Computed values

According to r2SCAN, Ta2Rh2GaAl (P-6m2, hexagonal) has a mass per unit volume of 12.16 g/cm3, a mean nearest-neighbour (NN) spacing of 2.593 Å, an a-axis lattice constant of 4.444 Å, a unit-cell parameter c of 5.305 Å and a mean distance d_avg of the 14 nearest atoms from the Ta site of 2.855 Å. At the rVV10 level, C5H2BrI2N (P2_1/c, monoclinic) shows a compression modulus of 15 GPa. According to HSE06, UPdSb2 (P4/nmm) (+3% biaxial strain in the (001) plane) (remark: doubtful: the cells may be in different spin or electronic states, so their differences needn't come from the stated change) has a density of electronic states g(E) within roughly 0.4 eV on either side of the Fermi level of 0.458 states/eV per atom and a largest atomic spin magnetic moment of 2.423 μB. At the r2SCAN level, InGaPAs (Pm, monoclinic) shows an a-axis lattice constant of 7.106 Å, a cell parameter along the b axis of 4.072 Å, a unit-cell parameter c of 10.03 Å, a mass per unit volume of 4.989 g/cm3, a mean nearest-neighbour (NN) spacing of 2.456 Å and a lattice angle β of the conventional cell of 90.45 °. At the LDA+SOC level, Y2FeAu (P4/mmm, tetragonal) ((001)-plane biaxial strain: -1.5%) (remark: doubtful) shows a density of electronic states g(E) within roughly 0.2 eV on either side of the Fermi level of 0.651 states/eV per atom and a largest atomic spin magnetic moment of 0.001 μB. According to MACE-MPA-0 (machine-learned potential), CuAg2Se (C2/m, monoclinic) has an average volume per atom of 18 Å3/atom. According to evGW0@r2SCAN, Rb2SnCl4I2 (I4/mmm) has a strong-absorption onset (α = 10 μm⁻¹) of 5.088 eV, a reflectance at 589 nm of 7.360 %, a 589 nm refractive index of 1.745, a 589 nm extinction coefficient of 0.000, a 193 nm refractive index of 1.832 and a 193 nm extinction coefficient of 0.088. According to r2SCAN, Mg2Pb3S3Se2 (Imm2, orthorhombic) (under 8 GPa) has a CBM effective mass of 0.28 m0. According to r2SCAN+rVV10, Hf4TiSe5Te5 (P3m1, trigonal) (uniaxially strained by -0.75% along [1-100]) has an average transverse strain of 0.216 %. At the HISS level, FeRh2S4 (P-1, triclinic) (remark: doubtful: the cell isn't fully relaxed) shows a largest atomic spin magnetic moment of 3.530 μB. At the PBEsol level, TiNiGe (P-62m, hexagonal) (+1.6% biaxial (10-10) strain at constant perpendicular cell length) shows a density of electronic states g(E) within roughly 0.2 eV on either side of the Fermi level of 0.703 states/eV per atom, a total energy per atom referenced to zero strain of 8.017 meV/atom and a mean in-plane normal stress in the tension-positive convention of 5.860 GPa. According to PBEsol, BSiPN4 (R3, rhombohedral) has an enthalpy of formation of -1.0 eV per atom.